r²SCAN+rVV10 run on Mo (110), bare, reaction Mo(C6H6)2 → C12H11Mo* + H* (by C-H scission) at a full inhibitor layer of bis(dimethylamino)dimethylsilane (bound by SiMe2(NMe2)2 → SiC6H17N2* + ½ H2; 2.0 per nm²), cell footprint 1.54 nm² (remark: an unconfirmed saddle; the inhibitors move aside, over an unknown barrier) finished: reacting C-H distance at the transition state = 1.44 angstrom, reacting H-Mo distance at the transition state = 1.84 angstrom, reacting C-Mo distance at the transition state = 2.27 angstrom
ωB97X-D3(BJ) run on gaseous AlH2(OMe), name: dihydrido(methoxo)aluminium finished: zero-point energy = 1.516 eV, lowest normal-mode frequency (harmonic) = 118 cm^-1, highest harmonic frequency = 3103 cm^-1
LAK on r²SCAN geometries run on InGaZnO4 (amorphous), H atom (neighbours Ga at 1.59 Å (which has 4 O), Zn at 1.83 Å (4 O); nearest O at 2.43 and 2.43 Å) at interstitial H (charge -1; as H on metal; nearest metals Ga at 1.6 Å, Zn at 1.8 Å, Ga at 2.9 Å, In at 3.0 Å and Ga at 3.2 Å) (remark: such values missed their lab check, which had only other elements; a learned potential made the glass; usually not the lowest form at this charge) finished: ²H NMR quadrupolar coupling parameter C_Q = 0.084 MHz, quadrupolar asymmetry parameter ηQ = 0.11
ωB97X-D3(BJ) run on product complex of the gas-phase ligand exchange Al(N(CH3)2)3 + BH3 → AlH(N(CH3)2)2 + BH2N(CH3)2, singlet state finished: d(Al–N) for the bond broken by the reaction = 1.95 angstrom, MBO(Al–N) for the bond broken during the reaction = 0.64, d(B–H) for the bond broken by the reaction = 3.68 angstrom, MBO(B–H) for the bond broken during the reaction = 0.00, Al–H distance (bond formed in the reaction) = 1.59 angstrom, Mayer bond order of the Al–H bond formed in the reaction = 1.00
r²SCAN+rVV10//rev-vdW-DF2 run on the reaction AlH(CH3)Cl* → Al(CH3)Cl* + H* on Al/Rh-terminated RhAl(110) (remark: this method puts whole depositions too far uphill) finished: ΔE_rxn (species adsorbed separately) = 0.06 eV
ωB97M(2)//PBE0-D3(BJ) run on the gas-phase reaction Ti(NEt2)4 → Ti(NHEt)(NEt2)3 + C2H4 (remark: not checked against measurements) finished: reaction enthalpy at 298 K = 72.6 kJ/mol
DFT-r2SCAN run on Si-terminated fluorite CoSi2(111) / 7 atomic planes of Ta-terminated rock-salt TaN(111) / Si-terminated fluorite CoSi2(111) junction, lowest layer named first, shared in-plane supercell holding 9:13:9 surface cells, peak strain 0.4%, angle between close-packed rows across the lower interface 14°, across the upper 14°, metal on both sides oriented alike (remark: an idealized interface; a lower structure may exist) finished: d_interlayer (TaN/top CoSi2) = 1.97 angstrom, minimum N-Si distance at the interface between the TaN and the upper CoSi2 = 3.23 angstrom, minimum N-Co distance at the interface between the TaN and the upper CoSi2 = 3.32 angstrom, minimum Ta-Si distance at the interface between the TaN and the upper CoSi2 = 2.43 angstrom, minimum Ta-Co distance at the interface between the TaN and the upper CoSi2 = 2.70 angstrom
r²SCAN with HSE06 band edges run on cubic boron arsenide (F-43m, #216), Ta atom occupying a B lattice site (remark: spin-orbit coupling matters here, and is left out; less sure for a partly filled d or f shell) finished: (+1/0) level relative to the valence band maximum = 0.77 eV, (+1/0) level's depth below the conduction band minimum = 1.06 eV, (0/-1) level relative to the valence band maximum = 1.27 eV, (0/-1) level's depth below the conduction band minimum = 0.55 eV
ωB97X-V run on TS of the addition channel leading to Mo(CH3O)(OH)Cl4 in the gas-phase reaction of MoOCl4 with CH3OH, along the singlet reaction coordinate finished: r(H–O) for the bond being broken = 1.32 angstrom, Mayer bond order of the scissile hydrogen–oxygen bond = 0.31, length of the developing molybdenum–oxygen bond = 2.05 angstrom, Mo–O Mayer bond order (forming bond) = 0.72, length of the developing hydrogen–oxygen bond = 1.13 angstrom, H–O Mayer bond order (forming bond) = 0.58
DD-RSH-CAM run on wurtzite indium(III) nitride, Zr atom occupying an In lattice site (remark: a further charge may be stable; this method missed its lab check) finished: most positive stable charge state = 1 e, lowest stable charge state = 0.00 e
scalar-relativistic r²SCAN run on isolated O⁰–Ne⁰ atom pair, positive sign corresponds to δ+ on Ne, lowest electronic state obtained finished: μ at 0.07 Å separation = -0.26 D, μ at 0.1 Å separation = -0.42 D, μ at 0.125 Å separation = -0.53 D, μ at 0.15 Å separation = -0.63 D, μ at 0.2 Å separation = -0.86 D, μ at 0.25 Å separation = -1.22 D
DFT-r2SCAN run on β-silicon nitride, Ir in an interstitial position, spin state with total moment 1 μB for defect charge 0 and 0 μB for defect charge -1 (remark: such values missed their lab check) finished: structural relaxation energy of the q = 0 state from the atomic positions of the q = -1 state = 1.43 eV, Huang–Rhys factor S for relaxation in charge state 0 from the geometry of charge state -1 = 66, energy of the effective phonon mode at charge 0, 1D configuration coordinate for the 0/-1 transition = 19 meV, structural relaxation energy of the q = -1 state from the atomic positions of the q = 0 state = 1.38 eV, Huang–Rhys factor S for relaxation in charge state -1 from the geometry of charge state 0 = 55, energy of the effective phonon mode at charge -1, 1D configuration coordinate for the 0/-1 transition = 22 meV